Computed values

Rb$_2$Te$_3$ in Pnma, no. 62 was studied in r2SCAN+rVV10, where its energy above the convex hull equals 0.0 meV per atom, its cohesion energy equals 2.71 eV atom⁻¹, its ρ equals 4.60 g/cm³ and its spin-orbit-corrected formation energy per atom equals -0.870 eV atom⁻¹.
Within DFT-r2SCAN, HfLi$_4$Mn$_3$S$_8$ in R$\bar{3}$m, no. 166 is found to have a Drude plasma frequency of 1.53 eV, a square root of the mean-square Fermi velocity of 2.15 ×10⁵ m/s, a ρλ of 49.7 ×10⁻¹⁶ Ω m², a smallest principal plasma frequency of 1.14 eV, a maximum plasma energy ħω_p of 1.69 eV and a resistivity–mean free path product along the best axis of 42.1 ×10⁻¹⁶ Ω m².
BaBr$_2$·2H$_2$O in C2/c, no. 15 was studied in r2SCAN shifted to the HSE06 gap, where its real part of the refractive index for E ∥ c at 589 nm equals 1.76, its refractive index n along [010] at λ = 589 nm equals 1.77 and its refractive index along a* (λ = 589 nm) equals 1.79. Experimentally, it has a refractive index of 1.7266 (monoclinic, anisotropic crystal).
Within DFT-r2SCAN, GeRh$_5$Sn$_2$ in Pbam, no. 55 is found to have a cell volume per atom of 15.3 Å^3/atom.
Within DFT-r2SCAN, O$_2$Sb$_2$Sc$_3$ in C2/m, no. 12 is found to have a real permittivity ε′ at 633 nm of 10 and an ε″(633 nm) of 10.
Within DFT-r2SCAN, CoHfSc in C2/m, no. 12 is found to have a logarithmic volume derivative of the magnetic moment of 1.24 and an inverse volume compressibility of 95.2 GPa.
Within DFT-r2SCAN, Ag$_4$In$_2$La in I4/mmm, no. 139 (remark: metallic, and in good metals electrons carry most of the heat) is found to have a κ$_e$ (Wiedemann–Franz, 300 K) of 29 W/mK, a bulk-to-shear modulus ratio of 2.69, a longitudinal wave velocity of 3.67 km s⁻¹, a v$_t$ of 1.83 km s⁻¹, a Debye sound velocity v$_D$ of 2.05 km s⁻¹, a Debye temp. of 220 K and a minimum lattice thermal conductivity of 0.53 W/mK.
Hg$_2$Ho in P6/mmm, no. 191 was studied in DFT-r2SCAN, where its interband contribution to ε$_2$ at 3 eV equals 12 and its interband contribution to ε$_2$ at 5 eV equals 8.0.
Within DFT-r2SCAN, Ac$_2$InO$_6$Rb$_3$ in C2/m, no. 12 is found to have a theoretical energy band gap of 2.72 eV.
Within r2SCAN+U, Ca$_2$CrO$_7$P in Cm, no. 8 is found to have a saturation magnetization of 0.077 T.
Na7Al3O8 in P-1 was studied in DFT-r2SCAN, where its stiffness coefficient c$_{45}$ equals 0.8 GPa, its stiffness coefficient c$_{46}$ equals -2.3 GPa and its stiffness coefficient c$_{56}$ equals -2.9 GPa.
BaGa$_2$Zn$_2$ in I4/mmm, no. 139 was studied in DFT-r2SCAN, where its hyperbolic bandwidth equals 0.00 eV and its absorptive part ε$_2$ of the interband dielectric function averaged from 800 to 2500 nm equals 25.